First-principles data

CePdAs [P63/mmc]; DFT (r2SCAN); electron occupation of the 5d subshell per cerium atom 1.9; mean energy of the filled cerium 5d states measured from the Fermi level -3.29 eV; electron occupation of the 4f subshell per cerium atom 1.2; mean energy of the filled cerium 4f states measured from the Fermi level -0.63 eV; electron occupation of the 4d subshell per palladium atom 9.3; mean energy of the filled palladium 4d states measured from the Fermi level -3.71 eV
Fe2NPSr [Cmcm, No. 63]; DFT (r2SCAN); Fe–N nearest-neighbor distance 1.85 Å; Fe–P nearest-neighbor distance 2.43 Å; Sr–N nearest-neighbor distance 2.62 Å
Ag2Ba4O [P21/m, No. 11]; DFT (r2SCAN); DOS(EF) 0.50 per eV per atom
Nb8Au [I4/mmm]; DFT (r2SCAN); formation energy per atom -0.07 eV/atom
F19MgO5V6 [P1, No. 1]; r2SCAN+U+rVV10; density of states effective mass of holes 12 mₑ; effective DOS Nv (T = 300 K) 9.9e+20 cm^-3; VB1–VB2 splitting in the spin channel of the VBM 0.03 eV
laurionite-type barium hydroxychloride; DFT (r2SCAN); B/G 3.10; longitudinal sound velocity 3.70 km s⁻¹; transverse acoustic velocity 1.76 km s⁻¹; mean sound velocity vm 1.98 km s⁻¹; θD 224 K; κph,min 0.58 W m-1 K-1
Cs4Ca3InCl12 [Im-3m]; r2SCAN+rVV10; formation energy per atom -2.42 eV/atom
HfNi5P2 [Immm, No. 71]; DFT (r2SCAN); DOS(EF) 0.70 per eV per atom